DFT results

Formula & Method & Remark & Breaking Hf-I bond distance at the TS [Å] & Transition-state I–H distance for the bond being formed [Å] & Modulus of the imaginary harmonic frequency of the transition structure on a rigid slab [1/cm] & net Bader charge of the adsorbate at the transition state [e] & Zero-point energy correction to the forward activation energy [eV] \\
\hline
the reaction HfI2* + H* → HfI* + HI* on Si-terminated HfSi(210) (axes b < c < a) & rev-vdW-DF2 & the saddle is only one stage's, and another may be higher; DFT didn't follow the whole path & 3.51 & 1.71 & 28 & 0.17 & -0.04 \\